First-principles data

- OH-terminated amorphous SiO2 (4.1 OH nm⁻²), band of the O-H stretch of hydrogen-bonded OH bonded to Si (the lower in wavenumber of 2 such; one mode per cell) at the reacting site before the step O-H* + O-Hf(OH)3* → (O)2Hf(OH)2* + H2O (earlier: HfCl4 binds at O-H and loses Cl as HCl, then H2O replaces the grafted group's Cl with OH, releasing HCl (three times)), 1.5 nm² cell: DFT (PBEsol) (remark: not checked against measurements; one small patch, and a learned potential made the glass; rough, from few k-points) sum of the two in-plane components of the infrared intensity per cell 1800 km/mol